First-principles data

We ran PET-OMAD-S (machine-learned potential) on monoclinic Ti2HfTaC2N2 [Cm, #8] (1 + 1 superlattice) and found that its formation energy is -1.4 eV per atom.

When orthorhombic BaCaMg4Sb4 [Cmmm, #65] (1 + 1 superlattice) is calculated with SG4, the formation energy is -0.6 eV per atom.

We ran r²SCAN on orthorhombic YZrCo2Al [Imm2, #44] and found that its formation energy is -0.3 eV per atom.

When monoclinic K4Sn4As2SbP [Cm, #8] is calculated with LAK (remark: doubtful: it includes the strain energy of another functional's geometry), the formation energy is -0.4 eV per atom.

We ran LDA on monoclinic BiTaO4 (bismuth tantalate) [P2/c, #13] (remark: doubtful: it includes the strain energy of another functional's geometry) and found that its formation energy is -2.6 eV per atom.

When cubic Cu3Li [Pm-3m, #221] is calculated with LAK (remark: doubtful: it includes the strain energy of another functional's geometry), the formation energy is 0.0 eV per atom.

We ran PET-OMat-S (machine-learned potential) on Ba2Sr2Hg3Ga [Pm] (2 + 2 superlattice) and found that its formation energy is -0.4 eV per atom.

When hexagonal MnSe (manganese selenide) [P6_3/mmc, #194] is calculated with GGA-PBEsol (remark: not the ground state; doubtful), the formation energy is -0.3 eV per atom. Measurements on MnSe (α, Fm-3m) find a formation enthalpy of -177.9 kJ/mol (298.15 K, evaluated from high-temperature and solubility data).

When Sr2VO3 [P-3m1] is calculated with GGA-PBEsol (remark: not the ground state), the formation energy is -2.3 eV per atom.

We ran RPA@r²SCAN on tetragonal LiBSe2 [I-42d, #122] and found that its formation energy is -0.7 eV per atom.

We ran RPA@r²SCAN on TiAu2 [I4/mmm] (remark: doubtful: it includes the strain energy of another functional's geometry) and found that its formation energy is -0.4 eV per atom.

We ran AM05 on orthorhombic RuC2 [Pmmn, #59] (remark: doubtful: it includes the strain energy of another functional's geometry) and found that its formation energy is 0.6 eV per atom.

We ran HSE on tetragonal Fe2Co4ZnSi [P4/mmm, #123] (1 + 1 superlattice) (remark: doubtful: it includes the strain energy of another functional's geometry) and found that its formation energy is -0.3 eV per atom.

We ran TM on monoclinic V2Rh [C2/m, #12] (remark: doubtful: it includes the strain energy of another functional's geometry) and found that its formation energy is -0.3 eV per atom.

When NbVC2 [Pmmn] (2 + 2 superlattice) is calculated with HSE, the formation energy is -0.6 eV per atom.

When orthorhombic LaCuHg2 [Cmcm, #63] is calculated with vdW-DF-C09 (remark: doubtful: it includes the strain energy of another functional's geometry), the formation energy is -0.4 eV per atom.

We ran GGA-PBEsol on rhombohedral NaLiPbGeBr6 [R3, #146] and found that its formation energy is -1.2 eV per atom.

We ran SCAN on tetragonal La2CoPdGe4Si2 [P4mm, #99] (1 + 1 superlattice) (remark: doubtful: it includes the strain energy of another functional's geometry) and found that its formation energy is -0.7 eV per atom.

When WNi4 [Immm] is calculated with GGA-PBEsol, the formation energy is 0.0 eV per atom.

When 2H-ScCuO2 [P63/mmc] is calculated with GGA-PBEsol, the formation energy is -2.4 eV per atom.

We ran r²SCAN-L on monoclinic PbGe5 [P2_1/m, #11] (remark: doubtful: it includes the strain energy of another functional's geometry) and found that its formation energy is 0.1 eV per atom.

When Zr3Sn [P63/mmc] is calculated with rev-vdW-DF2 (remark: doubtful: it includes the strain energy of another functional's geometry), the formation energy is -0.4 eV per atom.

We ran GGA-PBEsol on tetragonal HfSc2Au [P4/mmm, #123] and found that its formation energy is -0.4 eV per atom.

When Ti6TlInN2 [P4/mmm] (2 + 2 superlattice) is calculated with GGA-PBEsol, the formation energy is -1.0 eV per atom.

We ran PET-OMAD-S (machine-learned potential) on Cs2Zn2AsP [P-3m1] (2 + 2 superlattice) and found that its formation energy is -0.4 eV per atom.

We ran HSE on MoWO6 [P3] (2 + 2 superlattice) and found that its formation energy is -1.9 eV per atom.

We ran r²SCAN on orthorhombic SrLiCuO2 [Imma, #74] (1 + 1 superlattice) and found that its formation energy is -1.9 eV per atom.

We ran r²SCAN on triclinic Zn2Sn2Ge2P2BiAs [P1, #1] (2 + 2 superlattice) and found that its formation energy is 0.0 eV per atom.

When trigonal CV2 [P-3m1, #164] is calculated with r²SCAN, the formation energy is -0.6 eV per atom. In experiments on CV2 (phase not stated), the formation enthalpy is -147.5 kJ/mol, or -0.5096 eV/atom (298 K).

When tetragonal Ta4V2FeRu [P4/mmm, #123] (1 + 1 superlattice) is calculated with r²SCAN, the formation energy is -0.2 eV per atom.

When orthorhombic SrAg2Al [Cmcm, #63] is calculated with PET-OMat-S (machine-learned potential), the formation energy is -0.2 eV per atom.

When TlSnBi [P3m1] is calculated with PET-OMAD-S (machine-learned potential), the formation energy is 0.0 eV per atom.